Computed values

An O atom (bonded to 1 In and 3 Zn; 2.90 Å from the defect) at an O vacancy (charge +2; the missing O was bonded to 1 In and 2 Zn; nearest metals In at 2.3 Å, Zn at 2.6 Å, Zn at 2.9 Å, Zn at 2.9 Å and Zn at 3.1 Å) in a-InGaZnO (In:Ga:Zn = 1:3:6) was studied in r²SCAN (remark: such values missed their lab check; a learned potential made the glass), where its quadrupole coupling C_Q of ¹⁷O equals -1.44 MHz and its field-gradient asymmetry η equals 0.43. the isolated neutral Kr–Pt diatomic system (lowest state identified, atoms colliding head-on, vs. initial relative kinetic energy) was studied in scalar-relativistic r2SCAN (remark: not checked against measurements; lacks spin-orbit coupling, which matters here), where its distance of closest approach (at 1 eV) equals 2.024 Å, its distance of closest approach (at 3 eV) equals 1.874 Å, its distance of closest approach (at 10 eV) equals 1.664 Å, its distance of closest approach (at 30 eV) equals 1.441 Å and its distance of closest approach (at 100 eV) equals 1.178 Å.